Computed values

crystal	symmetry	system	theory	remark	log10 of the fluorine solubility (atoms per host atom) at 100 °C	log10 of the fluorine solubility (atoms per host atom) at 400 °C	log10 of the fluorine solubility (atoms per host atom) at 800 °C
Ta2N	#162	F_{i} center, p(HF) = p(H2) = 1 bar, assuming no compound formation	RPBE on rescaled r²SCAN geometries	not checked against measurements	-45.4	-27.5	-19.1